DFT results

At the a mean-field microkinetic model on rev-vdW-DF2 (worse than guessing on published processes) level, Ir-on-Ir(111) thermal ALD with an Ir(EtCp)(1,5-cyclooctadiene) half-cycle followed by the NH3 half-cycle (doses: 10 Pa for 2 s then 100 Pa for 10 s, with 5 s purges, cod: 1,5-cyclooctadiene) (remark: this model missed its lab check; the model has no sink for the precursor's carbon, so any that stays limits growth; no growth of Ir, with solid C favoured; that may be false, as this functional puts deposition too far uphill; not yet steady) shows a net Ir growth per cycle (100 °C) of 0.00 atoms/nm².